{"compound": "thermal ALD of CuAl2 on Al-terminated θ-CuAl2(001) from [Cu(Me-amd)]2, then Al(C2H5)3", "system": "doses: 10 Pa for 2 s then 100 Pa for 10 s, with 5 s purges, Me-amd: N,N'-dimethylacetamidinate", "method": "a mean-field microkinetic model on optB88-vdW//rev-vdW-DF2 (worse than guessing on published processes)", "remark": "this model missed its lab check; growth from the precursor alone may be false; the precursor already loosens a ligand as it lands; the model has no sink for the precursor's carbon, so any that stays limits growth; saturation is unsure, as dense layers rebuild the surface; no growth of CuAl2, with solid AlN favoured; that may be false, as this functional puts deposition too far uphill; the co-reactant alone keeps depositing its own metal", "net Al growth per cycle (400 °C) [atoms/nm²]": 0.022, "net Cu growth per cycle (400 °C) [atoms/nm²]": 0.032}
{"compound": "thermal ALD of Al3Ti on Al-terminated Al3Ti(110) from Ti(N(CH3)2)3Cp, then Al(N(CH3)2)3, then H2", "system": "doses: 10 Pa for 2 s then 100 Pa for 10 s then 100 Pa for 10 s, with 5 s purges", "method": "a mean-field microkinetic model on optB88-vdW//rev-vdW-DF2 (worse than guessing on published processes)", "remark": "this model missed its lab check; the model has no sink for the precursor's carbon, so any that stays limits growth; saturation is unsure, as dense layers rebuild the surface; no growth of Al3Ti, with solid AlN favoured; that may be false, as this functional puts deposition too far uphill; not yet steady", "net Al growth per cycle (400 °C) [atoms/nm²]": 0.13, "net Ti growth per cycle (400 °C) [atoms/nm²]": 0.00}
{"compound": "thermal ALD cycle RhF6 → purge → AlH(CH3)2 → purge for RhAl on the Al/Rh-terminated (110) surface of RhAl", "system": "doses: 10 Pa for 2 s then 100 Pa for 10 s, with 5 s purges", "method": "a mean-field microkinetic model on rev-vdW-DF2 (worse than guessing on published processes)", "remark": "this model missed its lab check; saturation is unsure, as dense layers rebuild the surface; by-products leave only because the model's crowding weakens their binding; the cycles deposit an excess of the co-reactant's metal, off the film's composition, with solid C favoured; the amount may depend on the film's assumed reach; the co-reactant alone keeps depositing its own metal; the outcome rests on a by-product's vapour pressure, which is very unsure", "net Al growth per cycle (400 °C) [atoms/nm²]": 970, "net Rh growth per cycle (400 °C) [atoms/nm²]": 3.2}
{"compound": "thermal ALD cycle IrCl(CO)3 → purge → Al(C2H5)3 → purge for IrAl on the Al/Ir-terminated (110) surface of IrAl", "system": "doses: 10 Pa for 2 s then 100 Pa for 10 s, with 5 s purges", "method": "a mean-field microkinetic model on optB88-vdW//rev-vdW-DF2 (worse than guessing on published processes)", "remark": "this model missed its lab check; growth from the precursor alone may be false; the model has no sink for the precursor's carbon, so any that stays limits growth; saturation is unsure, as dense layers rebuild the surface; self-limited growth, off the film's composition, with solid C favoured", "net Al growth per cycle (200 °C) [atoms/nm²]": 0.00, "net Ir growth per cycle (200 °C) [atoms/nm²]": 16}
{"compound": "ABC-type thermal ALD of TiAl (A = TiI4, B = AlCl3, C = H2) on the Al-terminated γ-TiAl(110) surface", "system": "doses: 10 Pa for 2 s then 100 Pa for 10 s then 100 Pa for 10 s, with 5 s purges", "method": "a mean-field microkinetic model on r2SCAN+rVV10//rev-vdW-DF2 (worse than guessing on published processes)", "remark": "this model missed its lab check; saturation is unsure, as dense layers rebuild the surface; the slab's lower magnetic state isn't used; etching; that may be false, as this functional puts deposition too far uphill; the amount may depend on the film's assumed reach", "net Al growth per cycle (400 °C) [atoms/nm²]": -3.2, "net Ti growth per cycle (400 °C) [atoms/nm²]": -3.2}
{"compound": "thermal ALD of RuAl on Al-terminated RuAl(100) using Ru(CO)5 followed by AlH3(N(CH3)3)", "system": "doses: 10 Pa for 2 s then 100 Pa for 10 s, with 5 s purges", "method": "a mean-field microkinetic model on rev-vdW-DF2 (worse than guessing on published processes)", "remark": "this model missed its lab check; growth from the precursor alone may be false; the model has no sink for the precursor's carbon, so any that stays limits growth; some by-products' volatility is assumed; the cycles deposit an excess of the co-reactant's metal, with solid Al2O3 favoured; the co-reactant alone keeps depositing its own metal", "net Al growth per cycle (200 °C) [atoms/nm²]": 14, "net Ru growth per cycle (200 °C) [atoms/nm²]": 0.00, "net Al growth per cycle (300 °C) [atoms/nm²]": 2600, "net Ru growth per cycle (300 °C) [atoms/nm²]": 0.00}
{"compound": "thermal ALD of NiAl on Al/Ni-terminated NiAl(110) from Ni(EtCp)2, then AlI3, then H2", "system": "doses: 10 Pa for 2 s then 100 Pa for 10 s then 100 Pa for 10 s, with 5 s purges", "method": "a mean-field microkinetic model on r2SCAN+rVV10//rev-vdW-DF2 (worse than guessing on published processes)", "remark": "this model missed its lab check; growth from the precursor alone may be false; the model has no sink for the precursor's carbon, so any that stays limits growth; self-limited growth", "net Al growth per cycle (400 °C) [atoms/nm²]": 1.1, "net Ni growth per cycle (400 °C) [atoms/nm²]": 1.4}
{"compound": "thermal ALD of Al3Ta on Al-terminated Al3Ta(110) from Ta(N(CH3)2)5, then Al(CH3)2Cl, then H2", "system": "doses: 10 Pa for 2 s then 100 Pa for 10 s then 100 Pa for 10 s, with 5 s purges", "method": "a mean-field microkinetic model on RPBE//rev-vdW-DF2 (worse than guessing on published processes)", "remark": "this model missed its lab check; the model has no sink for the precursor's carbon, so any that stays limits growth; saturation is unsure, as dense layers rebuild the surface; the cycles deposit an excess of the co-reactant's metal, with solid C favoured; the co-reactant alone keeps depositing its own metal", "net Al growth per cycle (400 °C) [atoms/nm²]": 85, "net Ta growth per cycle (400 °C) [atoms/nm²]": 0.00}
{"compound": "thermal ALD recipe for Al3Sc that alternates ScI3 (first) and AlH3(N(CH3)3) (second) on (111)-oriented, Al/Sc-terminated Al3Sc", "system": "doses: 10 Pa for 2 s then 100 Pa for 10 s, with 5 s purges", "method": "a mean-field microkinetic model on r2SCAN+rVV10//rev-vdW-DF2 (worse than guessing on published processes)", "remark": "this model missed its lab check; some by-products' volatility is assumed; saturation is unsure, as dense layers rebuild the surface; the cycles deposit an excess of the co-reactant's metal, off the film's composition; the co-reactant alone keeps depositing its own metal", "net Al growth per cycle (400 °C) [atoms/nm²]": 1.1e+07, "net Sc growth per cycle (400 °C) [atoms/nm²]": 0.16}
{"compound": "thermal ALD of CoAl on Al/Co-terminated CoAl(110) from Co(acac)3, then Al(CH3CH(CH2)CH3)3", "system": "doses: 10 Pa for 2 s then 100 Pa for 10 s, with 5 s purges, acac: acetylacetonate", "method": "a mean-field microkinetic model on rev-vdW-DF2 (worse than guessing on published processes)", "remark": "this model missed its lab check; the model has no sink for the precursor's carbon, so any that stays limits growth; no growth of CoAl, with solid C favoured; that may be false, as this functional puts deposition too far uphill; not yet steady", "net Al growth per cycle (400 °C) [atoms/nm²]": 0.00, "net Co growth per cycle (400 °C) [atoms/nm²]": 0.00}